Simulation summary

compound  symmetry  case  method  work function [eV]
Sr₂PtSn₂  C2/m  (20-1) face, outermost layer Sr, subsurface Sr and Sn  DFT-r2SCAN  2.42
HfSn  P2₁3  (110) face, outermost layer Sn, subsurface HfSn  DFT-r2SCAN  4.45
weberite-type Ag₂Te₂O₇  -  (101) face, outermost layer 2 O, subsurface O  DFT-r2SCAN  6.71
Ba₇SrPd₃  Cm  (110) face, outermost layer 2 Ba, subsurface 2 Ba and 2 Pd  r2SCAN+rVV10  2.44